Simulation summary

Q: What does SevenNet-l3i5+D3(BJ) (machine-learned potential) give for K2ClBr in R-3m (+1.5% uniaxial strain along [11-20])?
A: The lowest zone-center optical phonon frequency (negative if imaginary) is 83.22 cm^-1.

Q: What does PBEsol give for AuCuIn₄ in I422 (remark: doubtful: the k-mesh, or the interpolation on it, may be too coarse)?
A: The density of states N(E) averaged over approximately EF ± 0.2 eV is 0.372 states/eV per atom.

Q: What does PBE give for YCo4Ni in P-6m2?
A: The E_form is -0.14 eV/atom.

Task: estimate the PBE+D3(BJ) result for BiSbSeTe₂ in C2/m ((100) biaxial strain, ε = -3%) (remark: doubtful: the gap is so narrow that the bands may be crossed or inverted).
Answer: calculated lowest direct band-gap energy E_dir 0.121 eV

Task: estimate the PW91 result for Ge₃C₅ in P4̄3m.
Answer: electron effective mass m* 0.35 m_e

Task: estimate the PBE+U result for MgZnO₂ in Pmn2₁.
Answer: cell volume per atom 12.3 Å^3/atom

Q: What does PET-OMAD-S (machine-learned potential) give for SiO2 in Cc (-4.5% uniaxial strain along [100], other dimensions held)?
A: The strain energy is 5.400 meV/atom and the uniaxial stress (tension positive) is -2.524 GPa.

Task: estimate the r²SCAN result for Ca₃Ga in Fm3̄m (under 6 GPa).
Answer: cell volume per atom 25.5 Å^3/atom

Q: What does PET-OMat-S (machine-learned potential) give for Ru₂Co₅Ni in P4/mmm?
A: The E_form is 0.13 eV/atom.

Task: estimate the PET-MAD-S 1.6 (machine-learned potential) result for Sn₂GePb in R3m.
Answer: bulk modulus B0 42 GPa

Q: What does r²SCAN give for MgNiZn in Imma?
A: The calculated energy band gap is 0.00 eV.

Task: estimate the PBEsol result for Ti₂TaNbW₄ in P2/m (+1.5% uniaxial strain parallel to [100]).
Answer: maximum first-shell bond length around titanium 2.812 Å and average lateral strain -0.536 %